Computed values

Within r²SCAN+DMFT at 600 K with a fixed double counting, paramagnetic, intermetallic YCo2NiZn2 in Cmmm, No. 65 (double counting: fixed, bands: r2scan, kelvin: 600) is found to have a paramagnet's gap by DMFT of 0.0 eV, a paramagnet's largest lasting local moment along one axis by DMFT of 0.50 μB and a largest instantaneous local moment along one axis by DMFT of 1.42 μB.

MgSb5 (magnesium antimonide) in C2/m, No. 12 was studied in r²SCAN+rVV10, where its volume equals 29.4 Å³ per atom.

The (210) facet of NbMoAs2 (niobium molybdenum arsenide) in P21/m, No. 11 was studied in r²SCAN, where its surface energy equals 1.42 J/m².

intermetallic La2Th2Pu in R-3m, No. 166 was studied in r²SCAN+rVV10, where its bulk modulus equals 33 GPa.

Within r²SCAN, Sc2WN4 (scandium tungsten nitride) in Pmma, No. 51 is found to have a net magnetic moment of 0.00 μB per atom.

Within r²SCAN, Ti4RuGe (titanium ruthenium germanide) in P-3m1, No. 164 is found to have a formation energy of -0.54 eV per atom.

Mg4SnB2 (magnesium tin boride) in Cm, No. 8 was studied in r²SCAN, where its calculated band gap equals 0.00 eV.

Within r²SCAN+rVV10, ZnSi2O5 in P21/c, No. 14 is found to have a formation energy of -2.70 eV per atom.